Computed values

PBE predicts that BVSi2 (R3m) (at 8 GPa) has an average DOS within approximately ±0.2 eV of the Fermi level of 0.446 states/eV per atom and an average v$_{F}$ of 4.670 10⁵ m/s.
SCAN gives gold indium oxide (AuInO$_{2}$) (#166) (uniaxially strained by -3% along [11$\bar{2}$0]) an average DOS within approximately ±0.2 eV of the Fermi level of 0.101 states/eV per atom.
vdW-DF-C09 gives NiAs-type nickel(II) telluride (#194) (remark: doubtful) an average DOS within approximately ±0.2 eV of the Fermi level of 0.575 states/eV per atom and an average v$_{F}$ of 4.847 10⁵ m/s.
PBE predicts that alpha-titanium (#194) (uniaxially strained by +1% along [1$\bar{1}$00]) has an average DOS within approximately ±0.2 eV of the Fermi level of 1.094 states/eV per atom, an energy difference ΔE with respect to the unstrained lattice of 0.661 meV atom⁻¹ and a uniaxial stress (+ tensile, − compressive) of 1.155 GPa.
PW91 gives TaNb2C3 (Immm) an average DOS within approximately ±0.2 eV of the Fermi level of 0.339 states/eV per atom.
AM05 gives zirconium tungsten molybdenum nitride (ZrWMo$_{2}$N$_{4}$) (#10) (at 4.5 GPa) an average DOS within approximately ±0.2 eV of the Fermi level of 0.426 states/eV per atom.
r2SCAN predicts that intermetallic AlPt$_{2}$ (#139) has an average DOS within approximately ±0.2 eV of the Fermi level of 0.353 states/eV per atom.
r2SCAN gives Pd3Mn (Pm-3m) (on the lattice of Ni3Mn) an average DOS within approximately ±0.2 eV of the Fermi level of 0.710 states/eV per atom, a spin polarisation of the electronic states near the Fermi level of 1.28 % and a maximum atom-resolved spin moment of 3.687 Bohr magnetons. As measured, unstrained Pd3Mn (long-period Cu3Au-type superlattice, I4/mmm) has an ordered moment of 4.1 μB (powder, for Mn, neutron diffraction).
PBE gives NaTl-type LiGa (remark: doubtful) an average DOS within approximately ±0.2 eV of the Fermi level of 0.146 states/eV per atom.
r2SCAN predicts that barium tantalum oxide (BaTaO$_{3}$) (#221) has an average DOS within approximately ±0.2 eV of the Fermi level of 0.246 states/eV per atom.
PBE predicts that HfRhSn (P-62m) has an average DOS within approximately ±0.2 eV of the Fermi level of 0.544 states/eV per atom.
PW91 gives intermetallic Ni$_{2}$TlAl (#123) an average DOS within approximately ±0.2 eV of the Fermi level of 0.475 states/eV per atom and an average v$_{F}$ of 6.536 10⁵ m/s.
PBE gives tantalum tin selenide (TaSn$_{2}$Se$_{6}$) (#164) an average DOS within approximately ±0.2 eV of the Fermi level of 0.261 states/eV per atom.
MS2 predicts that intermetallic Mg$_{3}$Sn (#221) has an average DOS within approximately ±0.2 eV of the Fermi level of 0.394 states/eV per atom.
PBE predicts that CsCl-type CoSi (Pm-3m) has an average DOS within approximately ±0.2 eV of the Fermi level of 0.694 states/eV per atom, a spin polarisation of the electronic states near the Fermi level of -57.24 % and a maximum atom-resolved spin moment of 0.685 Bohr magnetons.
r2SCAN predicts that Ta2W2CN3 (Imm2) (-1.2% uniaxial strain along [100]) has an average DOS within approximately ±0.2 eV of the Fermi level of 0.256 states/eV per atom, an energy difference ΔE with respect to the unstrained lattice of 3.142 meV atom⁻¹ and a uniaxial stress (+ tensile, − compressive) of -7.617 GPa.